Neutral interstitial vanadium in V<sub>2</sub>Ta<sub>4</sub>C<sub>3</sub> [P3m1] (36-atom cell, from the pure elements) was studied in hybrid DFT (HSE06) (remark: doubtful: it includes the strain energy of another functional's geometry), where its formation energy equals 4.62 eV.
Within DFT (r2SCAN), the (110) surface of SrGeN2 [I-42d] (6.0 Å film) is found to have a surface energy per unit area of 1.14 J m-2.
Within SevenNet-l3i5 (machine-learned potential), the (110) surface of Al2SiSe [I-42d] (8.0 Å film) is found to have a surface energy per unit area of 0.55 J m-2.
AlPtLi<sub>2</sub>(110) [F-43m] (6.4 Å film) was studied in v2-sregTM, where its mean density of states in a window of roughly ±0.2 eV centred on E<sub>F</sub> equals 0.419 states/eV per atom.
Within HSE12, Sn<sub>3</sub>Pd<sub>12</sub>Ca [P4/mmm] is found to have a mean density of states in a window of roughly ±0.4 eV centred on E<sub>F</sub> of 0.227 states/eV per atom.
A neutral Cu vacancy (4-fold site) in Mn3Cu3Se8 [R-3m] (28-atom cell) was studied in DFT (PBEsol), where its mean density of states in a window of roughly ±0.4 eV centred on E<sub>F</sub> equals 0.554 states/eV per atom, its spin polarisation near the Fermi level equals -7.61 %, its net magnetic moment of the simulation cell (spin only) equals 15.24 μ_B and its maximum local spin moment equals 2.682 μ_B.
Within hybrid DFT (HSE06), NiVGe(001) [Pnma] (10.5 Å film) is found to have a theoretical VBM–CBM gap of 0.00 eV.
Within rVV10, an atomically thin sheet of SnZrS<sub>2</sub>Te<sub>2</sub> [Pm] (5 layers) (remark: doubtful) is found to have an electron work function of 5.67 eV.
Within DFT (PBEsol), Au<sub>2</sub>PdLa<sub>3</sub>Mg<sub>3</sub>(10-10) [P-62m] (20.1 Å film) is found to have an electron work function of 2.95 eV.
K<sub>2</sub>CsAt<sub>3</sub>(10-10) [P-3m1] (18.1 Å film) was studied in hybrid DFT (HSE06), where its nearest-neighbor distance averaged over all atoms equals 3.586 Å, its film thickness (nucleus to nucleus) equals 16.83 Å and its minimum interatomic distance equals 3.369 Å.
TiCu4Al [Cmmm] was studied in DFT (r2SCAN), where its cell length a equals 4.316 Å, its b-axis lattice constant equals 8.177 Å, its lattice parameter c equals 4.310 Å, its ρ equals 7.183 g/cm³, its nearest-neighbor distance averaged over all atoms equals 2.519 Å and its average distance from Cu to its 14 nearest neighbors equals 2.716 Å.
Within DFT (r2SCAN), F substituting for N in theta-TaN [P-6m2] (1 in 18) is found to have a mean density of states in a window of roughly ±0.4 eV centred on E<sub>F</sub> of 0.140 states/eV per atom.